| Compound | System | Functional | Remark | Result |
|---|---|---|---|---|
| gaseous FeF2(CO)4 | name: tetracarbonyldifluoroiron | ωB97X-D3(BJ) | a ground state's spin is unsure | Fe-F distance (center to ligand) 1.880 Å; shortest Fe-C distance (center to ligand) 1.850 Å; longest Fe-C distance (center to ligand) 1.898 Å; smallest C-Fe-C angle 96 degrees; largest C-Fe-C angle 162 degrees; smallest C-Fe-F angle 84 degrees |
| Si-H bond oxidation by H$_2$O$_2$ in water (SiGe cluster model Si(GeH$_3$)$_2$(OH)-H) | 3 extra explicit H2O, [etchant] = 1 M, multistep oxidation pathway | LC-ωPBE-D3(BJ)/SMD//B3LYP-D4 | this method missed its lab check; in ωB97M-V/SMD it lies below a neighboring minimum, so is no barrier from that side | Gibbs energy of the first transition state relative to the separated reactants (Si-O forms and H transfer, 25 °C) 87.7 kJ/mol |
| β-Si$_3$N$_4$(0001) surface terminated with 6.0 NH$_2$ and 6.0 NH per nm² | gain peak (mostly the rock of CH3 bonded to N) in the infrared difference spectrum (after less before, reacting groups only, field normal to the surface, 20 cm-1 line width) of the step N-H* + SiMe2(NMe2)2 → N-SiMe2(NMe2)* + HNMe2, 1.5 nm² surface cell | r²SCAN+rVV10 | not checked against measurements; the product may have lower forms | infrared intensity gained (per cell, as that of one line of the same height) 11 km/mol |
| interstitial H atom in the vicinity of the a-HfO$_2$/a-SiO$_2$ interface | 4.0 Å inside a-HfO$_2$ from interface 2, coordinated by 1 O (q = +1) or 3 Hf (q = -1) | HSE06 | one site in one model; a metastable level; the H stays a proton, with its electrons on the stack's own atoms; not converged with the cell's size; its depth differs with its charge; this method missed its lab check; includes rebonding | vertical level above valence band of amorphous HfO2 (charge -1 to 0) 0.33 eV; relaxation energy after the vertical transition (charge -1 to 0) 2.69 eV; mass-weighted displacement ΔQ between the charge states (0/-1) 11.0 amu^½ Å |
| H$_2$ on F-precovered Mo(110) (7.1 F/nm²) | supercell area of 1.12 nm² | rev-vdW-DF2 | this method missed its lab check on clean surfaces; the layer rearranges into a higher form than its reference, and a lower one may exist; it may split as it lands | change in adsorption energy from the clean surface (positive if weaker) 0.30 eV |
| gas-phase electron-impact dissociative ionization e + RhHCl2 → RhCl2⁺ + H + 2e | - | PBE0-D3(BJ)//ωB97X-D3(BJ) | not checked against measurements; a ground state's spin is unsure | thermochemical threshold energy at 0 K 12.26 eV |
| tetragonal PbTiO$_3$ | silicon-for-titanium substitution ($\mathrm{Si_{Ti}}$), chemical potentials referenced to the elemental phases | rev-vdW-DF2 with HSE06 band edges | not checked against measurements | formation energy with Fermi level in mid gap 2.12 eV; most stable charge with Fermi level in mid gap 0.00 e |
| substrate-free ZrO$_2$ film with a thickness of 8 cation layers, cut parallel to the (110) plane of the polar Pca21 crystal | polar axis: c, adsorbates: none | one-shot HSE06 on r²SCAN+rVV10 orbitals and geometries | not checked against measurements | surface energy (mean of both faces) 1.53 J/m2; energy relative to the bulk monoclinic (P21/c) phase 506.5 meV per cation; energy of the crystal that it was cut from relative to the bulk monoclinic (P21/c) phase 62.4 meV per cation |